Calculated properties

## Cs4Re6S13 (C2/c)
r2SCAN + SOC results
VB spin splitting: 0.00 meV
valence-band spin-splitting coefficient α: 0.00 eV Å
conduction-band spin splitting: 0.00 meV
coefficient α of the linear-in-k spin splitting in the conduction band: 0.00 eV Å